## C interface diffusion at the Cu(111) ∥ Ru(0001) CSL interface, matched at 13:12 surface cells, rotated by 16.1°, Ru strained by -2.7% and -2.7%
PBEsol results
remark: the same calculation in r2SCAN missed its lab check; an idealized interface
energy of the interstitial C above the most stable state of C there: 0.00 eV